cadmium mercury zinc telluride Cd3HgZn2Te6 (space group Cm, No. 8) / HSE06 hybrid DFT / calculated direct band gap: 1.307 eV
MnSeF (space group P3m1), +0.75% shear strain between [11-20] and [1-100] / MS-PBEl / near-Fermi-level density of states (DOS, window half-width ≈ 0.2 eV): 0.322 states/eV per atom / avg. Fermi velocity v_F: 3.198 10⁵ m/s / spin polarization near the Fermi level: 100 % / largest on-site spin moment: 4.112 μ_B
BeBr2I2Zn (space group C2, No. 5) / HSE06+D3 / crystallographic density D_x: 3.825 g/cm3 / mean nearest-neighbor separation: 2.316 angstrom / unit cell dimension a: 8.529 angstrom / cell parameter along the b axis: 11.27 angstrom / c: 6.079 angstrom / ∠(a, c) of the conventional cell: 133.5 degrees
lithium metavanadate (LiVO3) (space group Cm, No. 8) / RPA@r2SCAN (remark: doubtful: it includes the strain energy of another functional's geometry) / ΔE_f: -2.34 eV per atom
AlGa4P4Sb (space group Imm2, No. 44), (001)-plane biaxial strain: -2% / DFT-LDA / E_strain: 7.325 meV/atom / average of the two in-plane principal stresses (tension taken as positive): -2.841 GPa
intermetallic MoPt5 (space group Cmmm, No. 65) / HSE06 hybrid DFT / calculated band-gap energy: 0.00 eV
AcN4PZn2 (space group I-42m, No. 121) / r2SCAN+rVV10 / atomic volume: 12.4 A^3/atom
MgGeTeO6 (space group P312) / DFT (PBEsol) (remark: doubtful) / hole effective mass (harmonic mean over directions): 2.949 m_0
La3S2Se (space group P-3m1, No. 164) / PET-OMAD-S (machine-learned potential) / softest optical mode frequency at q = 0 (negative if unstable): 78.19 cm⁻¹
AgC4N4Ni (space group Cmcm, No. 63) / r2SCAN+rVV10 / calculated band-gap energy: 0.36 eV
half-Heusler ErPdSb / PBEsol+SOC / total magnetic moment per atom: 0.86 μB/atom
tantalum niobium sulfide TaNbS2 (space group P-31m, No. 162) / HSE06 hybrid DFT / near-Fermi-level density of states (DOS, window half-width ≈ 0.4 eV): 0.480 states/eV per atom / frequency of the highest optical mode at Γ in the computed cell: 392.1 cm⁻¹ / enthalpy of mixing ΔH_mix from the P63/mmc end members NbS and TaS: -4.232 meV/atom
scheelite zirconium germanate, (001)-plane biaxial strain: +1.5% / HSE06 hybrid DFT / unit cell dimension a: 4.935 angstrom / c: 10.42 angstrom / crystallographic density D_x: 5.964 g/cm3 / mean nearest-neighbor separation: 1.844 angstrom / minimum distance from O to its nearest neighbors: 1.779 angstrom / longest center-to-vertex distance in the O coordination polyhedron: 1.779 angstrom; vs measured: unstrained ZrGeO4 (scheelite type, I41/a): a = 4.87, c = 10.57 Å
intermetallic CaAuLi (space group Imm2, No. 44), at 6 GPa / HSE06 hybrid DFT (remark: without LO-TO splitting) / highest-frequency Γ mode without LO–TO splitting: 412 cm⁻¹
Ba5Sb4O15 (space group P-3m1) / r2SCAN meta-GGA (remark: doubtful: the gap is so narrow that the bands may be inverted) / hole effective mass (harmonic mean over directions): 1.453 m_0
KLi2Bi (space group Pmmn) / r2SCAN meta-GGA / hole effective mass (harmonic mean over directions): 0.255 m_0 / frequency of the highest optical mode at Γ in the computed cell: 379.7 cm⁻¹